Computed values

formula, system, theory, remark, defect formation energy (q = +1) [eV], defect formation energy (q = 0) [eV], defect formation energy (q = -1) [eV], defect formation energy (q = -2) [eV]
melt-quenched amorphous Hf–O (33.3 at.% Hf and 66.7 at.% O), "Mn replacing Hf (Mn_Hf), mean over sites, Fermi level at the valence band's top, against δ-Mn and hcp Hf", r2SCAN, the same calculation in HSE06 failed its lab check; a learned potential made the glass, 5.90, 6.22, 7.72, 10.15